Computed values

MgCp2 adsorbed on hydroxylated α-Al2O3(0001), with 15.3 bridging OH per nm², intact molecule, surface coverage 0.73 nm^-2 by r²SCAN+rVV10 (remark: partly dissociated, with a bond stretched by over 18%) → largest change in C-C bond length on adsorption 0.023 Å, largest change in C-H bond length on adsorption 0.014 Å